DFT results

Formula	Symmetry	Case	Method	Band gap calculated with PBEsol+U+V [eV]
LiMnFe2O4	P-1	element: Fe	PBEsol+U+V (U and V by linear response)	1.83
cubic perovskite MnTlCl3	Pm-3m	element: Mn	PBEsol+U+V (U and V by linear response)	4.06